DFT results

We ran HISS + transition-state theory with a kT/h prefactor on an unsaturated bond on a Si atom bonded to three other Si atoms, close to the interface of SiO2 on Si(001), model 3 (0.8 Å into the Si from interface 2, total charge 0, reaction: Si• + H2O → Si-OH + H) (remark: one path at one site in one model; the bonds that change differ from those named; the released atom ends up bonded, not free; the products have a lower arrangement; not checked against measurements) and found that its log10(k_reverse [s⁻¹]) at 125 °C, incl. ZPE is 0.2 and its log10(k_reverse [s⁻¹]) at 400 °C, incl. ZPE is 5.6. When an O vacancy near the Al2O3/As-terminated In0.5Ga0.5As(001) interface (1.8 Å into the amorphous Al2O3 from interface 1, the upper As-terminated (001) face of In0.5Ga0.5As against Al2O3, total charge 0, reaction: the O vacancy + H2 → 2 H on its cations) is calculated with HSE06 + transition-state theory with a kT/h prefactor (remark: one path at one site in one model; an end point may not be fully relaxed; not checked against measurements), the log10(k_reverse [s⁻¹]) at 125 °C, incl. ZPE is -8.9 and the log10(k_reverse [s⁻¹]) at 400 °C, incl. ZPE is 0.2.